Simulation summary

Formula	Case	Method	Remark	Result
thermal ALD growth of Ir on Ir(211) with [Ir(η⁵-C5H4Me)(η⁴-1,5-C8H12)] in the first half-cycle and O2 in the second	doses: 10 Pa for 2 s then 100 Pa for 10 s, with 5 s purges, cod: 1,5-cyclooctadiene	a mean-field microkinetic model on optB88-vdW//rev-vdW-DF2 (worse than guessing on published processes)	this model missed its lab check; every site acts as a step edge in the model; the precursor already loosens a ligand as it lands; the model has no sink for the precursor's carbon, so any that stays limits growth; no sign that the precursor is stable; near this end, the outcome rests on a by-product's vapour pressure, which is very unsure; near this end, etching may be this functional's error	highest temperature of the ALD window (scanned from 50 to 400 °C) 375 °C
monoclinic ZrO2(-111) fluorinated to 18.0 F atoms/nm²	surface Zr atom (bonded to 3 F and 4 O; 2.7 Å below the surface's top heavy atom; one of 3 alike)	HSE06 ΔSCF on r2SCAN+rVV10 geometries	its lab check passed, but had no case like this; the surface is metastable, as it has a lower form; less sure for a transition metal in a compound	core-level Zr 3d5/2 binding-energy shift (relative to the substrate's own line) 0.78 eV
amorphous gallium-zinc oxide (1:5 Ga:Zn)	O atom (neighbours Zn at 1.90 Å (which has 3 O), Zn at 1.92 Å (3 O), Zn at 1.97 Å (4 O), Zn at 2.08 Å (4 O); 2.61 Å from the defect) at an O vacancy (charge +2; the missing O was bonded to 1 Ga and 3 Zn; nearest metals Zn at 2.3 Å, Zn at 2.4 Å, Ga at 2.7 Å, Zn at 2.7 Å and Zn at 3.2 Å)	r2SCAN ΔSCF	not checked against measurements; a learned potential made the glass; without the cell's charged background, about 0.2 eV higher per unit of positive charge	core-level O 1s binding-energy shift (relative to its element's mean in the defect-free film) 1.28 eV
H-atom loss on electron ionization of gaseous W(O)H2 (products: W(O)H⁺ + H + 2 e⁻)	-	ωB97M-V//ωB97X-D3(BJ)	not checked against measurements	thermochemical threshold energy at 0 K 11.28 eV
amorphous SiO2 with 4.1 OH per 100 Å² of surface	reaction O-H* + Mo(C6H6)2 → O-Mo(C6H6)(C6H6·H)*, slab cell with a surface area of 1.45 nm²	optB88-vdW//r2SCAN+rVV10	r2SCAN+rVV10 missed its lab check on barriers; a lower path may exist; one patch of a glass that a learned potential made; the slab has a lower form	activation barrier (from the adsorbed state) 0.79 eV
Hf in place of Al at the 180° domain wall on (10-10) in wurtzite AlN	the zigzag inversion boundary IDB*, charge +1, one defect per 93 Å² of wall, wall moving held flat	LDA on r2SCAN+rVV10 geometries	not checked against measurements; uncorrected for its images' field, which can attract the wall	barrier for the wall to step through the defect (easier direction) 2.717 eV; barrier for the wall to step through the defect (harder direction) 2.743 eV; highest overall climb for the wall to pass the defect (easier direction) 3.040 eV; highest overall climb for the wall to pass the defect (harder direction) 3.063 eV
gaseous Mo((CH3)3CNH)Cl3	-	ωB97M-V//ωB97X-D3(BJ)	-	ground-state spin multiplicity 3
low-density amorphous structure of InGaZnO4 at 5.24 grams per cubic centimetre	Zn atom (bonded to 4 O; 3.96 Å from the defect) at an O vacancy holding one H (charge +1; as H on metal; the missing O was bonded to 2 Ga and 1 Zn; nearest metals Ga at 1.7 Å, Zn at 1.8 Å, Ga at 2.8 Å, Zn at 3.4 Å and Ga at 3.7 Å)	r²SCAN	such values missed their lab check; a learned potential made the glass; the structure isn't a minimum in HSE06; includes a lasting rearrangement of the glass	quadrupole coupling C_Q of ⁶⁷Zn 21.8 MHz; field-gradient asymmetry η 0.69
antiparallel bilayer of MoSe2 on WSe2 midway between AbA BaB and AbA CbC stacking	stacking listed bottom to top, anions in uppercase, strained to a common in-plane lattice constant, symmetric dual-gate doping, electronic temperature 300 K, fixed atomic positions	rev-vdW-DF2	not checked against measurements	electronic free energy relative to AbA BaB stacking with 3×10¹³ holes per cm² 26.94 meV per unit cell; electronic free energy relative to AbA BaB stacking with 1×10¹³ holes per cm² 26.39 meV per unit cell; electronic free energy relative to AbA BaB stacking with 0.3×10¹³ holes per cm² 26.14 meV per unit cell; electronic free energy relative to AbA BaB stacking with no carriers 26.03 meV per unit cell; electronic free energy relative to AbA BaB stacking with 0.3×10¹³ electrons per cm² 26.10 meV per unit cell; electronic free energy relative to AbA BaB stacking with 1×10¹³ electrons per cm² 26.23 meV per unit cell
otherwise clean AlN(10-10)	reaction H* + H* → H2(g) (recombinative desorption) at two top atoms that surface each other across a trough (Al-H and N-H), 1.23 nm² cell	transition-state theory on HSE06-D3(BJ)//r2SCAN+rVV10	r2SCAN+rVV10 missed its lab check on barriers; the products lie above the transition state	log10 of the rate constant of crossing the barrier in s⁻¹ (1100 °C) 8.8; log10 of the rate constant of crossing the barrier in s⁻¹ (1350 °C) 9.5; log10 of the rate constant of crossing the barrier in s⁻¹ (1600 °C) 10.0
the aqueous oxidation of the Si-H bond of Si(OSiH3)(SiH3)2-H (a cluster model of silicon's native oxide) by peracetic acid	3 further explicit waters, etchant at 1 mol/L, multistep oxidation	ωB97M-V/SMD//B3LYP-D4	this method missed its lab check	electronic energy of the reactant complex relative to the separated reactants -35.5 kJ/mol; electronic energy of the first transition state relative to the separated reactants (Si-O forms and 2 H transfers) 10.6 kJ/mol; electronic energy of the intermediate relative to the separated reactants (adduct) 3.3 kJ/mol; electronic energy of the second transition state relative to the separated reactants (H-O forms, Si-H breaks, O-O breaks and H transfer) 45.9 kJ/mol; electronic energy of the product complex relative to the separated reactants -488.4 kJ/mol
direct dissociation of CH* to adsorbed C and adsorbed H over Rh(111)	-	rev-vdW-DF2	not checked against measurements	reaction energy (each species adsorbed separately) 0.28 eV